Calculated properties

r2SCAN predicts that TiGe2 on InAs(110) has an energy per unit interface area of 1.04 J/m². r2SCAN+rVV10 predicts that the Pt(001)/ZrSiO4(101) (zircon structure) interface has a vertical distance across the interface of 2.16 angstrom. r2SCAN+rVV10 predicts that Pm-3m TmTl(100)/Fm-3m LiI(100) (remark: this method failed a lab check: work of separation) has an interfacial work of separation of 0.565 J/m². r2SCAN gives Gd in contact with Si(110) an energy per unit interface area of -2.38 J/m². HSE06 with spin–orbit coupling predicts that GaSb0.5625As0.4375/AlSb0.0625As0.9375 on a (001) In0.125Al0.875As substrate has a CBO (AlSb0.0625As0.9375 − GaSb0.5625As0.4375) of -0.0777 eV, a VBO (GaSb0.5625As0.4375 − AlSb0.0625As0.9375) of 1.12 eV, a theoretical energy gap of GaSb0.5625As0.4375 of 0.786 eV and a theoretical energy gap of AlSb0.0625As0.9375 of 1.83 eV. HSE06 with spin–orbit coupling gives In0.125Al0.6875Ga0.1875N/GaN on a (0001) GaN substrate a CBO (GaN − In0.125Al0.6875Ga0.1875N) of -0.347 eV and a theoretical energy gap of GaN of 3.22 eV. r2SCAN+rVV10 with HSE06 band edges gives I41/amd TiO2(112) on Pa-3 FeS2(100) a VBO (TiO2 − FeS2) of -1.96 eV and a CBO (TiO2 − FeS2) of -0.603 eV. r2SCAN+rVV10 with HSE06 band edges predicts that the F-43m ErAuSn(100)/Fm-3m HoN(100) heterojunction (remark: 4f levels left out) has a VBO (ErAuSn − HoN) of 0.866 eV and a CBO (ErAuSn − HoN) of 0.0629 eV. r2SCAN+rVV10 gives Fm-3m TaC(100)/F-43m ZnSe(110) a minimum interfacial distance of 2.38 angstrom and an interface dipole barrier of -0.959 eV. G0W0@r2SCAN, with the vacuum from r2SCAN gives rutile GeO2 (110) a G0W0 ionization potential of 9.90 eV and an E_vac − E_CBM (G_0W_0) of 5.50 eV. r2SCAN+rVV10 with HSE06 band edges gives the P63/mmc GaS(0001)/Pnnm InS(101) heterojunction a VBO (GaS − InS) of -0.563 eV and a CBO (GaS − InS) of -0.173 eV. r2SCAN gives YNi2Si2 [I4/mmm] an average volume per atom of 14.7 Å3/atom. r2SCAN+rVV10 predicts that P6/mmm ZrB2(10-11)/Fd-3m HfMo2(111) has an interfacial work of separation of 4.65 J/m², a minimum interfacial distance of 2.21 angstrom and a contact potential difference Φ(ZrB2) − Φ(HfMo2) of -0.574 eV. r2SCAN gives VW3B2 [Cm] a formation enthalpy of -0.40 eV/atom. r2SCAN+rVV10 with HSE06 band edges predicts that the F-43m CuI(110)/P-4m2 AlInAs2(100) [zincblende (110)] heterojunction has a VBO (CuI − AlInAs2) of -0.314 eV and a CBO (CuI − AlInAs2) of 0.844 eV. r2SCAN+rVV10 gives Pm-3m TaIr3(111)/R-3c Al2O3(0001) (remark: this method failed a lab check: work of separation) an interfacial work of separation of 1.97 J/m².